Simulation summary

crystal & symmetry & case & functional & formation enthalpy [eV] \\
\hline
NbMn8Ru3 & P3m1 & neutral Ru-on-Mn antisite (site 2 of 4), 36-atom cell, from the pure elements & SevenNet-l3i5 (machine-learned potential) & 0.5 \\